Calculated properties

With r²SCAN+U, we obtain for orthorhombic Co2MgO3 (Cmmm, #65) a crystal density of 5.51 g/cm3 and a signed distance to the hull of all other phases (positive above) of -2 meV atom⁻¹.
Calculations on monoclinic Ru2NiCuO6 (Pc, #7) with r²SCAN+U yield a crystal density of 6.78 g/cm3, a signed distance to the hull of all other phases (positive above) of 70 meV atom⁻¹ and a D(EF) of 0.32 per eV per atom.
Measurements on Zn3P2O8 (phase not stated) find a formation enthalpy of -2899.5 kJ/mol (298 K). Calculations on orthorhombic Zn3P2O8 (Cmce, #64) with r2SCAN meta-GGA yield an enthalpy of formation of -2.08 eV/atom.
Calculations on monoclinic ZrCu3O5 (P2_1, #4) with r2SCAN meta-GGA yield an enthalpy of formation of -1.72 eV/atom.
Calculations on orthorhombic Zn3O2Se (Cmc2_1, #36) with r²SCAN+rVV10 yield a cell volume per atom of 14.5 Å^3/atom.
Calculations on monoclinic MgCu2Y2S5 (C2/c, #15) with r²SCAN+rVV10 yield a crystal density of 4.39 g/cm3, a signed distance to the hull of all other phases (positive above) of 35 meV atom⁻¹ and a cohesive energy Ec of 5.02 eV/atom.
Calculations on BeGa2GeN4 (Pc) with r2SCAN meta-GGA yield a crystal density of 5.61 g/cm3, a signed distance to the hull of all other phases (positive above) of 11 meV atom⁻¹ and a cohesive energy Ec of 4.76 eV/atom.
Calculations on a monoclinic Nb2Fe2YCa2NaO12(310) slab (Cc, #9) with r2SCAN meta-GGA (remark: may be polar) yield a surface energy σ of 1.16 J m-2.
Calculations on orthorhombic ZnCuMnP2 (Pmc2_1, #26) with r²SCAN+rVV10 yield a crystal density of 5.26 g/cm3, a signed distance to the hull of all other phases (positive above) of 124 meV atom⁻¹, a cohesive energy Ec of 3.51 eV/atom and a D(EF) of 0.25 per eV per atom.
Calculations on monoclinic Ti2K3Cs2F13 (Cm, #8) with r2SCAN meta-GGA yield an enthalpy of formation of -3.44 eV/atom.
Calculations on a monoclinic Sn4Ni3(001) slab (C2/m, #12) (no spin) with r2SCAN meta-GGA yield an electron work function of 4.37 eV.
With r²SCAN+D4, we obtain for monoclinic C13H7N3Se (P2_1, #4) a magnetic moment of 0.00 μB per atom.